Simulation summary

When ScRu₃Sn₂ [P3̄m1] is calculated with DFT (r2SCAN), the ⟨ε2^inter⟩ (800–2500 nm) is 19.
When MgIrAs [P6̄2m] is calculated with DFT (r2SCAN), the ⟨ε2^inter⟩ (800–2500 nm) is 11.
We ran DFT (r2SCAN) on TaRh2Zn [I4/mmm] and found that its ⟨ε2^inter⟩ (800–2500 nm) is 17.
We ran DFT (r2SCAN) on NbPd₅Al [P4/mmm] and found that its ⟨ε2^inter⟩ (800–2500 nm) is 26.
We ran r2SCAN+rVV10 on Y₄Bi₂PTe [P2/m] and found that its ⟨ε2^inter⟩ (800–2500 nm) is 4.8.
When ZrRuAl₂ [P4/mmm] is calculated with DFT (r2SCAN), the ⟨ε2^inter⟩ (800–2500 nm) is 17.
We ran DFT (r2SCAN) on Mg₂NbIr₅B₂ [P4/mbm] and found that its ⟨ε2^inter⟩ (800–2500 nm) is 25.
We ran DFT (r2SCAN) on La2ZrRh4As3 [P-4m2] and found that its ⟨ε2^inter⟩ (800–2500 nm) is 24.
We ran DFT (r2SCAN) on Sc₃Ag₂Sn₄ [C2/m] and found that its ⟨ε2^inter⟩ (800–2500 nm) is 32.
When Pd₅Cu₄Au₄ [I4/m] is calculated with DFT (r2SCAN), the ⟨ε2^inter⟩ (800–2500 nm) is 39.
When HfZr₂Rh₂PdAl₃ [Amm2] is calculated with DFT (r2SCAN), the ⟨ε2^inter⟩ (800–2500 nm) is 27.
We ran DFT (r2SCAN) on Ta₄NiAs [I422] and found that its ⟨ε2^inter⟩ (800–2500 nm) is 39.
We ran DFT (r2SCAN) on La2Au3Al6 [P-62m] and found that its ⟨ε2^inter⟩ (800–2500 nm) is 34.
When LaPdBi₂ [P4/nmm] is calculated with r2SCAN+rVV10, the ⟨ε2^inter⟩ (800–2500 nm) is 34.
We ran r2SCAN+rVV10 on TaSe3 [P21/m] and found that its ⟨ε2^inter⟩ (800–2500 nm) is 6.4.
When GdB4 [P4/mbm] is calculated with DFT (r2SCAN), the ⟨ε2^inter⟩ (800–2500 nm) is 28.
We ran DFT (r2SCAN) on Ca₃PtIn₃Ge₂ [P6̄2m] and found that its ⟨ε2^inter⟩ (800–2500 nm) is 18.
We ran DFT (r2SCAN) on Rh4ZnIn3 [P4/mmm] and found that its ⟨ε2^inter⟩ (800–2500 nm) is 23.
We ran DFT (r2SCAN) on TaCrSi4 [C2/m] and found that its ⟨ε2^inter⟩ (800–2500 nm) is 15.
We ran DFT (r2SCAN) on BaAuAl₂Si [I4mm] and found that its ⟨ε2^inter⟩ (800–2500 nm) is 28.
When Ag₂Au₃ [C2/m] is calculated with DFT (r2SCAN), the ⟨ε2^inter⟩ (800–2500 nm) is 16.
When LaCoRhAs₂ [P4/nmm] is calculated with DFT (r2SCAN), the ⟨ε2^inter⟩ (800–2500 nm) is 27.
When MgNb₄Ru₅ [P4/mmm] is calculated with DFT (r2SCAN), the ⟨ε2^inter⟩ (800–2500 nm) is 41.
We ran r2SCAN+rVV10 on SrLaPd₂Sb₂ [P3̄m1] and found that its ⟨ε2^inter⟩ (800–2500 nm) is 14.